Computed values

When TiB3N4 in Pm is calculated with r²SCAN (remark: without LO-TO splitting), the top zone-centre optical mode is 1234 1/cm. When Rb2KInBr4 in P2/m is calculated with MACE-MPA-0 (machine-learned potential) (remark: without LO-TO splitting), the top zone-centre optical mode is 105 1/cm. We ran PET-OMAD-S (machine-learned potential) on B2NP in P3m1 (ε_biax = +3% in the (10-10) plane, all other strains zero) (remark: without LO-TO splitting) and found that its top zone-centre optical mode is 875 1/cm. We ran MACE-MPA-0 (machine-learned potential) on TaVW2 in Imm2 (remark: without LO-TO splitting) and found that its top zone-centre optical mode is 245 1/cm.